Calculated properties

With r2SCAN+rVV10, we obtain for a slab model of the orthorhombic Pca21 Hf0.5Zr0.5O2 (111) surface (free-standing, 8 cation layers) (polar axis c, Hf and Zr in alternate planes, with 4 × (O replaced by 2 F) on each face per 45 Å² cell) (remark: not checked against measurements; the k-mesh can miss a band edge) an ionization potential of the negatively polarized surface of 8.83 eV, an electron affinity of the negative polar surface of 6.32 eV and a theoretical VBM–CBM gap (counting any surface states) of 2.51 eV.
Calculations on TaCl5 adsorbed on aminated monoclinic HfO2(001), with 3.8 bridging NH2 and 3.8 bridging OH per nm² (coverage 0.95 per nm², intact) with r2SCAN+rVV10 (remark: partly dissociated, with a bond stretched by over 18%; the surface is metastable, as it has a lower form) yield a deformation energy of the surface of 2.40 eV, a distortion energy of the adsorbate, E_dist,ads of 3.79 eV, an interaction energy of the strained adsorbate and surface in the distortion/interaction analysis of -8.16 eV, a change in nonlocal dispersion energy on adsorption of -0.74 eV, an adsorption ΔZPE of 0.03 eV and a top harmonic vibrational wavenumber of the adsorbate of 414 cm^-1.
Calculations on the loss of one H atom from adsorbed NH3 to the Ir(111) surface, leaving NH2* and H*, at a chlorine precoverage of 7.8 atoms per nm² (1.03 nm² cell) with harmonic transition-state theory on rev-vdW-DF2 (remark: this method missed its lab check on clean surfaces' barriers; the layer rearranges into a higher form than its reference, and a lower one may exist; the search may have missed a lower arrangement of the layer) yield a log10(kf/s⁻¹) at 200 °C of -5.9, a log10(kf/s⁻¹) at 300 °C of -2.5, a log10(kf/s⁻¹) at 400 °C of -0.1, a log10 of the reverse rate constant in s⁻¹ at 300 °C, per site at unit coverages of 9.5 and a log10 of the reactive sticking probability at 300 °C, assuming no blocking by the layer of -6.3.
With rev-vdW-DF2, we obtain for the band of the bend of OH bonded to Hf and Si (mixed with the Si-O stretch of OH bonded to Si; bend of OH bonded to Si; the higher in wavenumber of 2 such; 2 modes per cell) at the reacting site before the step Hf-O-H* + GaMe3 → Hf-O-GaMe2* + CH4 (earlier: HfCl4 binds at O-H and loses Cl as HCl, then H2O replaces the grafted group's Cl with OH, releasing HCl (three times)) on α-cristobalite SiO2(101) surface with 4.9 single silanol groups per nm² (1.6 nm² cell) (remark: not checked against measurements) an IR intensity per cell with the field normal to the surface of 16 km/mol.